First-principles data

With r²SCAN+U, we obtain for Sc2FeO4 (space group I4_1/amd) a net magnetization of 0.0 μB per atom.
With DFT-HSE06, we obtain for In3SeBr7 (space group P3m1) a calculated smallest direct gap of 3.15 eV.
Calculations on MoCa2Cl6 (space group Imma) with r²SCAN+U yield a calculated smallest direct gap of 3.25 eV.
With DFT-r2SCAN, we obtain for Hf3Cd (space group R3m) a bulk modulus K of 100 GPa.
Calculations on GeTa2O6 (space group Cc) with DFT-PBE yield an E_form of -2.5 eV per atom.
Calculations on Ni4Co2U2O11 (space group I4/mmm) with r²SCAN+U yield a highest magnetic moment on any atom of 2.54 μB, a saturation magnetization of 0.00 T and an energy gain of the FM state over the most stable alternative spin configuration of -56 meV per magnetic atom.
With DFT-PBE, we obtain for orthorhombic lanthanum chromite a net magnetization of 0.0 μB per atom.
With DFT-PBE, we obtain for CoThSb (space group F-43m) a theoretical density of 9.88 g/cc, a decomposition energy (negative if stable) of -51 meV atom⁻¹ and a cohesive energy of 5.36 eV per atom.
Calculations on ULa6O12 (space group R-3) with DFT-r2SCAN yield a theoretical density of 6.62 g/cc, a decomposition energy (negative if stable) of -54 meV atom⁻¹ and a cohesive energy of 7.06 eV per atom.
Calculations on TiZrGe (space group I4/mmm) with DFT-r2SCAN yield an E_form of -0.8 eV per atom.
With G0W0 from r²SCAN, we obtain for InZn2LiSe4 (space group Pc) a calculated smallest vertical QP gap minus fundamental QP gap (G₀W₀ without e–h interaction) of 0.00 eV.
Experimentally, InCsSe2 (phase not stated) has a band gap of 2.81 eV. With r²SCAN+rVV10, we obtain for InCsSe2 (space group Immm) a calculated energy band gap of 1.5 eV.
With DFT-r2SCAN, we obtain for RhAu2MgO4 (space group C2/m) a net magnetization of 0.0 μB per atom.
With r²SCAN+U, we obtain for NiRhF7 (space group Imma) a highest magnetic moment on any atom of 1.64 μB, a saturation magnetization of 0.00 T, an unsigned degree of spin polarisation at E_F of 99 % and an energy gain of the FM state over the most stable alternative spin configuration of -26 meV per magnetic atom.
With DFT-r2SCAN, we obtain for CuAgF3 (space group C2/c) an E_form of -1.6 eV per atom.
Calculations on C14 Ni3Ti2Si with DFT-r2SCAN yield an E_form of -0.6 eV per atom.
With DFT-r2SCAN, we obtain for Co5Pm (space group P6/mmm) (remark: 4f moments left out) a net magnetization of 1.3 μB per atom.
Experimentally, LaS (Fm-3m) has a formation enthalpy of -456 kJ/mol (298 K). With DFT-PBE, we obtain for rocksalt lanthanum monosulfide an E_form of -2.2 eV per atom.
Calculations on Fe3Ni2Li3O8 (space group Immm) with r²SCAN+U yield a net magnetization of 0.0 μB per atom.
With DFT-r2SCAN, we obtain for Cs2SbI6 (space group Fm-3m) a net magnetization of 0.0 μB per atom.
Calculations on MnZnSe2 (space group P-4m2) (start: HSE06) with G0W0 from HSE06 yield a QP energy gap E_g from HSE06-based G0W0 of 3.42 eV, a smallest direct QP gap between same-spin bands from one-shot GW on HSE06 of 3.42 eV, a spin splitting of the conduction band edge (HSE06+G0W0) of 0.00 eV and a VBM exchange splitting ΔE_ex (G₀W₀/HSE06) of 0.00 eV.
With DFT-r2SCAN, we obtain for Cu2CoC3N3 (space group Cmc2_1) an E_form of 0.4 eV per atom.
Calculations on trirutile cobalt tantalate with r²SCAN+U yield a highest magnetic moment on any atom of 2.62 μB, a saturation magnetization of 0.00 T and an energy gain of the FM state over the most stable alternative spin configuration of -3 meV per magnetic atom.
Calculations on Be2NiCo2 (space group I4/mmm) with DFT-r2SCAN yield a bulk modulus K of 184 GPa.
Calculations on Li2NaF3 (space group Cmc2_1) with an optimally tuned hybrid (PBE-based) yield a calculated direct–fundamental bandgap difference (optimally tuned hybrid functional) of 0.00 eV, a SR exact-exchange weight from optimal tuning of 49.6 % and a mean-square spread of the Wannier orbital chosen for optimal tuning of 0.59 Å².
Calculations on ULiN2 (space group I4_1/amd) with DFT-r2SCAN yield a theoretical density of 8.47 g/cc and a cohesive energy of 5.58 eV per atom.
With an optimally tuned hybrid (PBE-based), we obtain for MgLiAs (space group F-43m) a SR exact-exchange weight from optimal tuning of 31.6 % and a mean-square spread of the Wannier orbital chosen for optimal tuning of 3.05 Å².
Calculations on PtSnTe (space group P213) with DFT-PBE yield an average volume per atom of 24 Å³/atom.
Calculations on Mn2CdTe4 (space group Fd-3m) with DFT-r2SCAN yield an average volume per atom of 29 Å³/atom.
Calculations on Ir3Mn5N (space group P4/mmm) with DFT-r2SCAN yield a net magnetization of 0.0 μB per atom.
With DFT-PBE, we obtain for NaNbB4 (space group Immm) an average volume per atom of 10 Å³/atom.
With DFT-PBE, we obtain for lithium sulfate (space group Cmcm) a net magnetization of 0.0 μB per atom.